Compound, Case, Functional, Remark, Infrared intensity per cell for polarization perpendicular to the surface [km/mol]
(101)-oriented alpha-cristobalite SiO2 with 4.9 Q3 Si-OH surface sites per nm², "band of the Si-O stretch of O bonded to Mo and Si (mixed with the Mo-O stretch of O bonded to Mo and Si; one mode per cell) at the reacting site before the step O-MoOCl3* + H2S → O-MoOCl2(SH)* + HCl (earlier: MoOCl4 binds at O-H and loses Cl as HCl), supercell cross-section 1.6 nm²", rev-vdW-DF2, not checked against measurements, 400